Computed values

r2SCAN+rVV10 run on β-Si3N4(0001) with 6.0 NH2 and 6.0 NH per nm², band of the bend of CH bonded to two C and Ru (mixed with the wag of CH2 bonded to two C; the 2nd highest in wavenumber of 7 such; one mode per cell) at the reacting site after the step Ru(chd)(CO)3 → Ru(chd)(CO)2* + CO (chd = 1,3-cyclohexadiene), 1.5 nm² cell (remark: the product may have lower forms) finished: share of the named motion in the band = 71 %
r2SCAN+rVV10 run on α-cristobalite SiO₂(101) with a single-silanol density of 4.9 nm⁻², band of the bend of OH bonded to Si (mixed with the Si-O stretch of OH bonded to Si; motion of the slab's own bonds; the higher in wavenumber of 2 such; one mode per cell) at the reacting site before the step O-MoOCl3* + H2O → O-MoOCl2(OH)* + HCl (earlier: MoOCl4 binds at O-H and loses Cl as HCl), cell covering 1.6 square nanometres finished: share of the named motion in the band = 40 %